HoCd2 (P6/mmm) by r2SCAN => shear modulus 36 GPa, Young's modulus 90 GPa
SrCdGe (Pnma) by r2SCAN => shear modulus 30 GPa, Young's modulus 75 GPa